Simulation summary

1. isolated neutral Ba–Hg atom pair, lowest electronic state identified: scalar-relativistic r2SCAN HOMO energy at 0.9 Å -2.49 eV, HOMO energy at 1 Å -2.56 eV, HOMO energy at 1.1 Å -2.90 eV, HOMO energy at 1.2 Å -3.10 eV, HOMO energy at 1.3 Å -3.17 eV, HOMO energy at 1.4 Å -3.16 eV
2. isolated neutral Co–Ir atom pair, lowest electronic state identified: scalar-relativistic r2SCAN HOMO energy at 1.4 Å -4.25 eV, HOMO energy at 1.5 Å -4.49 eV, HOMO energy at 1.6 Å -4.53 eV, HOMO energy at 1.8 Å -4.12 eV, HOMO energy at 2 Å -4.64 eV
3. isolated neutral B–Se atom pair, lowest electronic state identified: scalar-relativistic r2SCAN HOMO energy at 1.4 Å -6.89 eV, HOMO energy at 1.5 Å -7.14 eV
4. isolated neutral Cu–Pd atom pair, lowest electronic state identified: scalar-relativistic r2SCAN HOMO energy at 0.7 Å -5.07 eV, HOMO energy at 0.8 Å -5.06 eV, HOMO energy at 0.9 Å -4.86 eV, HOMO energy at 1 Å -4.57 eV, HOMO energy at 1.1 Å -4.34 eV, HOMO energy at 1.2 Å -4.17 eV